r2SCAN+U run on MgCrBO4 [Pnma] finished: V/N = 9.1 Å³ per atom
DFT (r2SCAN) run on monoclinic Ag₂NpO₄ [No. 12] finished: effective mass of electrons along the crystallographic b axis = 2.0 m₀, electron effective mass along c = 14 m₀
DFT (r2SCAN) run on monoclinic Ba₃Ir₂Sn₄ [No. 12] finished: absorptive part of the interband relative permittivity at 3 eV = 10, absorptive part of the interband relative permittivity at 5 eV = 7.4
r2SCAN+rVV10 run on Cs4CeY3S8 [R-3m] finished: m(Ce) = 0.99 Bohr magnetons